a-InGaZnO₄ at a low density of 5.24 g/cm³, Zn atom (bonded to 4 O; 3.68 Å from the defect) at an O vacancy (charge 0; the missing O was bonded to 1 In, 2 Ga and 1 Zn; nearest metals Zn at 1.7 Å, Ga at 1.8 Å, Ga at 1.9 Å, In at 2.5 Å and Zn at 3.7 Å) | HSE06 on r2SCAN geometries (remark: such values missed their lab check; a learned potential made the glass) | C_Q (e²qQ/h) of ⁶⁷Zn: -26.3 MHz
the first intermediate in the aqueous cleavage of the Ga-As bond of Ga(OH)2(H2O)-AsH2 (a cluster model of GaAs) by H3PO4, 4 further explicit waters, etchant at 1 mol/L, a path on which the metal first binds the new group; at this point: with the bond whole and a new group other than water on the metal | ωB97M-V/SMD//B3LYP-D4 | Wiberg bond index (WBI) for the Ga-As bond to the departing group: 1 | partial charge on the central Ga from IAO population analysis: 1.06 e | IAO charge on the leaving As: -0.10 e
amorphous indium-gallium oxide (1:1 In:Ga), O atom (neighbours Ga at 1.91 Å (which has 5 O), In at 2.09 Å (4 O), In at 2.13 Å (5 O); 3.06 Å from the defect) at an O vacancy (charge 0; the missing O was bonded to 2 In and 1 Ga; nearest metals In at 1.8 Å, In at 2.3 Å, Ga at 3.0 Å, Ga at 3.1 Å and Ga at 3.3 Å) | DFT (r2SCAN) (remark: such values missed their lab check; a learned potential made the glass; the sign means little, as η is near 1) | NQCC C_Q for ¹⁷O: 3.86 MHz | quadrupolar asymmetry: 0.93
dissociative ionization of gaseous HfF₃(NH₂) to HfF₃⁺ + NH₂ + 2e⁻ by electron impact | B2GP-PLYP-D3(BJ)//ωB97X-D3(BJ) (remark: not checked against measurements) | thermochemical reaction threshold ΔE(0 K): 12.68 eV
Si0.5Ge0.5(100), with OH on each dimer's Si and H on its Ge, on alternate sides of the row, reaction BuSH → SBu* + H* (by S-H scission, opening one of the surface's Si-Ge bonds; BuSH = butanethiol), lateral cell area 1.22 nm², under 10 Pa of gas | transition-state theory on optB88-vdW//r2SCAN+rVV10 (remark: r2SCAN+rVV10 missed its lab check on sticking probabilities; one random arrangement of the alloy) | Arrhenius activation energy for reaction from the adsorbed state (250 °C): 1.13 eV | log k (base 10, k in s⁻¹) for the surface reaction from the adsorbed state at 250 °C: 1.3 | log10 of the reverse rate constant in s⁻¹ at 250 °C: 0.6 | log10 of the gross forward rate per site in s⁻¹ at 250 °C, not corrected for the reverse reaction: -5.3
reactant complex of the gas-phase reaction Hf(N(CH3)2)3Cp + cyclo[OSiH2OSiH2] → Hf(OSiH2OSiH2N(CH3)2)(N(CH3)2)2Cp, singlet; second reactant: a molecular model of a siloxane ring of two Si; surface modeled: silica | ωB97M-V//ωB97X-D3(BJ) (remark: not checked against measurements) | relative enthalpy ΔH at 298 K (isolated reactants taken as zero): -71.8 kJ/mol
amorphous SiO₂ with 4.1 OH/nm², reaction [C4H7O2]* + Ru(EtCp)2 → EtCp* + [C4H7O2]Ru(EtCp) (Ru(EtCp)2 = bis(ethylcyclopentadienyl)ruthenium) at a full inhibitor layer of butanoic acid (bound by nPrCOOH + OH* → C4H7O2* + H2O; 3.4 per nm²), 1.45 nm² of surface per supercell | rev-vdW-DF2//r2SCAN+rVV10 (remark: not checked against measurements; one patch of a glass that a learned potential made; the by-product is still bonded; the slab has a lower form) | E(intermediate with bound byproduct) − E(separated reactants): 2.17 eV
aqueous cleavage of the Sc-N bond of Sc(OH)2(H2O)-NHSc(OH)2(H2O) (a cluster model of ScN) by H2O2 (keeping its O-O bond), 1 M etchant, 3 more waters treated explicitly, bond from the metal to the incoming group forms first | ωB97M-V/SMD//B3LYP-D4 (remark: this method missed its lab check; includes the metal's uptake of water; the metal may hold too few waters; forms with a further bridge, which can be much lower, were left out) | ΔG of the product complex vs. separated reactants (25 °C): -104.1 kJ/mol
W on Nb's site in amorphous Ni60Nb40, mean over sites | PBEsol on r2SCAN geometries (remark: the same calculation in r2SCAN missed its lab check; a learned potential made the glass; only 2 sites gave a value; sites were chosen for an easy hop of the host's atom) | activation energy of the vacancy hop relative to that of Nb itself (difference in barriers minus vacancy binding): 0.55 eV
gas-phase dissociation HfCpBr2⁺ → HfCpBr⁺ + Br | ωB97M-V//ωB97X-D3(BJ) (remark: not checked against measurements) | dissociation energy (T = 0 K): 4.29 eV
W (110), bare, MoOF4 adsorbed on a full inhibitor layer of butanethiol (bound by BuSH → C4H9* + S* + ½ H2; 2.7 per nm²), less one molecule per cell,, 1.48 nm² of surface per supercell | optB88-vdW//r2SCAN+rVV10 (remark: not checked against measurements) | adsorption energy for molecular (undissociated) adsorption, negative if favorable: -3.55 eV
the aqueous cleavage of the Si-O bond of Si(OH)2-O in the ring Si(OH)2O(SiH2O)2 (a cluster model of strained SiO2) by F⁻, 3 further explicit waters, etchant at 1 mol/L, associative path | B3LYP-D4/C-PCM (remark: this method missed its lab check) | Gibbs free energy rise ΔG (25 °C, between the two barrier-defining points of ωB97M-V): 52.1 kJ/mol
aqueous-phase reaction between HF and SiF(OH)₂(SiH₃) forming SiF₂(OH)₂ and SiH₄, solutes in molecular (undissociated) form, 1 M in pure water, implicit solvation only | ωB97M-V/C-PCM//B3LYP-D4 (remark: checked against only a few measurements) | reaction Gibbs energy ΔrG at 25 °C: -158.4 kJ/mol
TiBr₂⁺ + O + 2e⁻ channel in electron ionization of gaseous TiOBr₂ | CCSD(T)//ωB97X-D3(BJ) (remark: not checked against measurements; some of this molecule's thresholds have a large triples correction) | thermochemical reaction threshold ΔE(0 K): 14.82 eV
CH₃C(CH₃)OH on the (111) surface of iridium | r2SCAN+rVV10//rev-vdW-DF2 (remark: the same calculation in rev-vdW-DF2 missed its lab check) | reaction energy to form it from the gases CH₄, H₂O and H₂: 1.61 eV
wurtzite GaN alloyed with Er at 25% of the cation sites, fully relaxed Ga₃₆Er₁₂N₄₈ supercell, one special quasi-random structure | r2SCAN+rVV10 (remark: not checked against measurements) | kt²: 7.9 %
GaP, P-site vacancy, charge 0, spin 1/2, about Cs symmetry, nucleus: Ga with 3 P at 2.35 to 2.41 Å, with the most spin, mean of 2 alike | PBEsol on HSE06 geometries (remark: this charge is never the stable one; the isotropic part lacks core polarization) | Fermi contact term for ⁶⁹Ga: 561 MHz | Ga-69 dipolar hyperfine constant A_dip (A∥ = A_iso + 2A_dip): 26.8 MHz
dissociative electron attachment to gas-phase CF₃CHFCHF₂ forming CHF₂⁻ and CF₃CHF, parent molecule: 1,1,1,2,3,3-hexafluoropropane | CCSD(T)//ωB97X-D3(BJ) (remark: not checked against measurements) | thermochemical reaction threshold ΔE(0 K): 3.24 eV
ScAl₇N₈ (No. 8), Ga-on-Al substitution, atomically ordered alloy, substitution at the 2a Wyckoff site, 4 neighbouring N atoms, average site–N distance 1.91 Å, atoms exchanged with the pure elements | hybrid DFT (HSE06) (remark: not checked against measurements) | formation energy (EF = Eg/2): 1.88 eV | thermodynamically stable charge state at EF = E_VBM + Eg/2: 0.00 e | ΔEf(q = 0) with the Fermi energy at the VBM: 1.88 eV
the gas-phase reaction SnCl3(NHMe) → SnHCl3 + HN=CH2 | r2SCAN-D4//PBE0-D3(BJ) (remark: not checked against measurements) | HTS − H_reactants at 298 K, single step: 234.6 kJ/mol
gaseous B(PH3)⁻, triplet, anion of: (phosphine)boron | r2SCAN-D4//ωB97X-D3(BJ) (remark: the singlet is spin-contaminated, so the true gap is probably about twice this) | electronic energy difference (singlet minus triplet): 0.14 eV
H₂S/CoSi₂(111) adsorption system, bare substrate with Si-Co-Si trilayer termination, intact molecule, surface coverage 0.91 nm^-2 | r2SCAN+rVV10 (remark: at best metastable, as a reacted form is lower in r2SCAN+rVV10) | shortest interfacial S-Co bond, adsorbate S to substrate Co: 2.24 angstrom | largest change in sulfur-hydrogen bond length on adsorption: 0.020 angstrom
the reaction 2 Ni2Si(s) + Si2H6(g) → 4 NiSi(s) + 3 H2(g) | optB88-vdW//rev-vdW-DF2 (remark: not checked against measurements) | ΔE_rxn (electronic): -1.09 eV | reaction free energy at 200 °C with each gas at 1 bar: -2.03 eV | reaction free energy at 300 °C with each gas at 1 bar: -2.20 eV | reaction free energy at 400 °C with each gas at 1 bar: -2.38 eV
the gas-phase dissociative ionization e⁻ + NiI2 → NiI + I⁺ + 2 e⁻ | CCSD(T)//ωB97X-D3(BJ) (remark: not checked against measurements; includes a large, rough spin-orbit shift) | thermochemical reaction threshold ΔE(0 K): 12.64 eV
the reaction AlHCl* → AlCl* + H* on Al/Co-terminated CoAl(110) | harmonic transition-state theory on rev-vdW-DF2 (remark: this method missed its lab check on barriers) | log10(k_rev/s⁻¹) at 300 °C, per site at unit coverages: 11.6
gaseous BiCl3, name: bismuth trichloride | ωB97M-V//ωB97X-D3(BJ) | energy of the optimised cation relative to the vertically ionised molecule: -0.39 eV | anion energy change on optimisation from the neutral molecule's geometry: -1.59 eV
graphite (0001), one impact of a neutral 5 eV Ar atom, 45° off normal, 0 K slab, initial line of flight 1.90 and 1.47 Å from two outermost-layer C atoms | r2SCAN molecular dynamics (remark: not checked against measurements; one trajectory, not a mean) | exit angle of the scattered Ar from the surface normal: 58 deg | angle between the incoming and outgoing velocity vectors of the reflected argon: 77 deg
gaseous YCl3(OH2), name: aquatrichloroyttrium | r2SCAN-D4//ωB97X-D3(BJ) (remark: not checked against measurements) | first vertical ionization energy: 10.20 eV | adiabatic IP: 9.80 eV | VEA: 0.65 eV | AEA: 0.88 eV | vertical detachment energy of the anion: 1.49 eV
N on O's site in amorphous In-Ga oxide (In:Ga = 2:1), at an O site originally bonded to Ga at 1.90 Å, In at 2.03 Å, In at 2.18 Å | HSE06 (relaxed in HSE06) (remark: a learned potential made the glass; not checked against measurements, and a related check on crystals missed; one site in one model) | reaction energy Er for occupying the vacant O site from ½N₂ (charge state going from 0 to -1, electron chemical potential at the CBM, negative if downhill): 1.54 eV | reaction energy Er for occupying the vacant O site from ½N₂ (charge state going from +2 to -1, electron chemical potential at the CBM, negative if downhill): 1.87 eV
second transition state in the aqueous cleavage of the Si-F bond of Si(OH)F2-F by water, 3 further explicit waters, in pure water, associative path; at this point: H transfer | B3LYP-D4/C-PCM | Si-F bond distance (bond to the leaving group): 1.703 angstrom | unsigned wavenumber of the imaginary mode: 397 cm⁻¹
Al₂O₃(0001) (α phase, clean surface), O atom (bonded to C, and to Al of the surface; accepting an H bond from O) of intact adsorbed hexafluoroacetylacetone (enol), areal coverage of 0.73 per square nanometer | r2SCAN ΔSCF on r2SCAN+rVV10 geometries (remark: not checked against measurements; at best metastable, as a reacted form is lower; a bond of the surface opens) | core-level O 1s binding-energy shift (relative to O bonded to C in gaseous Hhfac): -1.51 eV | initial-state part of the O 1s shift (relative to O bonded to C in gaseous Hhfac): -0.96 eV | final-state (screening) part of the O 1s shift (relative to O bonded to C in gaseous Hhfac): -0.55 eV
H/Ge(111) at a coverage of one H on every top-layer Ge atom, etch step (*Ge)SiHF2 + H2O(g) → *GeH + SiHF2(OH)(g) (H2O breaking the last Si-Ge back bond), simulation box with 1.25 nm² in-plane area | HSE06-D3(BJ)//r2SCAN+rVV10 (remark: its k-points omit Γ, so the gap may be too wide) | E_LUMO of the reacted slab (E_vac = 0, any gas product removed): -3.05 eV